Compound; Case; Method; Remark; d_Ir-H [Å]; d_min(Ir–Ir) [Å]; Ir-Ir bond length (max) [Å]
Ir(111) (clean surface); "surface Ir atom (bonded to H and 9 Ir; level with the adsorbate-free surface's top heavy atom; one of 3 alike) beside reacted B2H6 (split into B2H3 (on Ir) and 3 × H (on Ir)), coverage 0.98 per nm²"; r²SCAN+rVV10; other products may be lower; 1.91; 2.66; 2.79